Crystal	Symmetry	Case	Functional	Remark	Result
SrV2O6	C2/m	(010) facet, 3.6 Å film	r²SCAN	-	CBM depth below vacuum 4.41 eV
R-phase BiFeO3	-	Cr_Fe, 1 in 6	r²SCAN	-	cell spin magnetic moment 2 μ_B; largest single-site spin moment (m_max) 3.921 μ_B
HNiOF	R3m	neutral V_Ni, 28-atom cell	LDA+U	-	cell spin magnetic moment 14 μ_B; largest single-site spin moment (m_max) 1.863 μ_B
CV2	P-3m1	Ag_V, 1 in 18	r2SCAN+SOC	-	density of states within about 0.4 eV of the Fermi energy 0.521 states/eV per atom
KNaAg2I4	I222	-	PBEsol	-	E_onset (α = 10 μm⁻¹) 2.886 eV; power reflection coefficient at 589 nm 17.35 %; real refractive index (589 nm) 2.428; imaginary part of the refractive index at 589 nm 0.000; real refractive index (193 nm) 2.046; imaginary part of the refractive index at 193 nm 1.403
In3Ga3AlP7	R3m	Zn_In (site 3 of 3), 1 in 9	PBEsol	doubtful: it relaxed to a cell whose proportions differ from the given one's by over 8%	substitution energy E_sub 0.32 eV
FeGaGe	Fddd	(010) facet, 6.4 Å film	PBEsol+DMFT	-	largest persistent d-electron local moment in the paramagnet 1.529 μ_B; largest instantaneous d-shell moment m_inst 2.153 μ_B; quasiparticle mass enhancement 3.134
Sr3LaPd4As4	C2/m	-	r²SCAN	-	E_f -1.18 eV per atom
Cs3AgF4	Immm	(100) facet, 4.0 Å film	HSE06	-	VBM depth below vacuum 4.36 eV
V2ZnN	R-3m	-	PET-OMat-S (machine-learned potential)	-	mean atomic volume 11.9 A^3/atom
GaAl2P3	C222_1	(110) facet, 15.5 Å film	r²SCAN	-	CBM depth below vacuum 4.55 eV
NaAlI4	I-4	(100) surface, 7.1 Å film	r2SCAN+rVV10	-	calculated band gap 4.65 eV
MgSnO3	R3c	-	HSE06	-	mean atomic volume 11.1 A^3/atom
KBe4As3	P4/mmm	-	r²SCAN	-	lattice parameter along the a axis 3.767 angstrom; lattice parameter c 9.828 angstrom
Ba3NiO4	R-3c	Cd substituting for Ni, 1 in 4	r²SCAN	-	lattice parameter along the a axis 7.914 angstrom; lattice parameter c 16.59 angstrom; mean dopant–neighbour distance over the 3 closest atoms 2.068 angstrom; volumetric strain based on volume per atom 1.733 %
La6Sn2Te3S	P-1	neutral Sn-on-Te antisite (site 1 of 2), 36-atom cell	HSE06	-	density of states within about 0.4 eV of the Fermi energy 0.269 states/eV per atom